Task: estimate the DFT (r2SCAN) result for the (010) surface of Ag2HgGeS4 [Pc].
Answer: IP 5.94 eV